{"formula": "Sn7S6Te", "sg": "R-3m", "xc": "r²SCAN", "volume [A^3/atom]": 25.5}
{"formula": "CBrN", "sg": "I4mm", "xc": "LDA", "second-order elastic constant C11 [GPa]": 6.43, "second-order elastic constant C12 [GPa]": 7.52, "second-order elastic constant C13 [GPa]": 1.59, "second-order elastic constant C33 [GPa]": 110.4, "second-order elastic constant C44 [GPa]": -1.90}
{"formula": "Cr2FeGaN", "sg": "P4/mmm, #123", "xc": "HSE06", "electronic density of states near the Fermi level (within about 0.2 eV) [states/eV per atom]": 0.205, "near-E_F spin polarization [%]": 63.22, "largest on-site spin moment [μB]": 3.136}
{"formula": "Y3HfO", "sg": "Pm-3m", "xc": "MS-PBEl", "formation enthalpy [eV/atom]": -1.01}
{"formula": "MgCdTe2", "sg": "Amm2", "xc": "DSH", "calculated smallest valence-to-conduction band gap at the same k-point [eV]": 2.547}
{"formula": "ordered In0.2Ga0.8P", "sg": "Cm, #8", "xc": "MACE-MPA-0 (machine-learned potential)", "Θ_D (elastic) [K]": 366.5}
{"formula": "TaCoPtAl", "sg": "F-43m", "xc": "EAM (force field)", "second-order elastic constant C11 [GPa]": 106.6, "second-order elastic constant C12 [GPa]": 138.4, "second-order elastic constant C44 [GPa]": 47.01}
{"formula": "PbZnSnS3", "sg": "P3m1", "case": "on the lattice of PbCdSnS3", "xc": "N12-SX", "calculated smallest valence-to-conduction band gap at the same k-point [eV]": 0.884}